[MACE-MPA-0 (machine-learned potential)] NbY3O7 (Cmcm): shear modulus (Hill average) = 83.91 GPa, Young's modulus (Hill average) = 214.0 GPa, highest zone-centre vibration of the computed cell = 799.8 cm⁻¹, Poisson's ratio (Hill average) = 0.275, longitudinal speed of sound in a polycrystal = 7.188 km/s, transverse speed of sound in a polycrystal = 4.005 km/s [experimental value: NbY3O7 (Fm-3m): Young's modulus 236 GPa]
[LDA] In2Ga4PAs5 (Pm): energy of formation = -0.3 eV per atom
[PBE0@PBE] ordered WS1.5Se0.5 (P2/m), free-standing 2D crystal, 4-layer slab: theoretical smallest direct gap = 2.688 eV
[PBEsol] TiSi (Cmmm): energy of formation = -0.6 eV per atom [experimental value: TiSi (orthorhombic, Pnma): formation enthalpy -39.2 kcal/mol]